Simulation summary

| Crystal | Case | Method | Remark | Result |
|---|---|---|---|---|
| amorphous InGaZnO4 (cooled at 3 K/ps) | O atom (bonded to 2 In, 1 Ga and 1 Zn at 1.88 to 2.25 Å), defect-free, quenched sample 4 | HSE06 on r2SCAN geometries | such values missed their lab check; a learned potential made the glass | oxygen-17 quadrupolar coupling C_Q 2.10 MHz |
| non-crystalline In-Zn oxide of metal composition In:Zn = 1:1 | O atom (neighbours Zn at 1.98 Å (which has 4 O), In at 2.14 Å (5 O), In at 2.15 Å (5 O), In at 2.22 Å (5 O); 2.43 Å from the defect) at an O vacancy holding one H (charge +1; as H on metal; the missing O was bonded to 4 In; nearest metals In at 2.1 Å, In at 2.1 Å, In at 2.4 Å, In at 2.5 Å and In at 3.6 Å) | LAK on r2SCAN geometries | such values missed their lab check; a learned potential made the glass | oxygen-17 quadrupolar coupling C_Q 1.74 MHz; electric field gradient asymmetry parameter 0.74 |